According to HSE06 hybrid DFT, orthorhombic barium metavanadate (BaV2O6) (C222) has a calculated VBM–CBM gap of 4.51 eV.
According to r2SCAN meta-GGA, the (101) surface of ScWB3 (Cmcm) has a specific surface energy of 2.77 J/m2.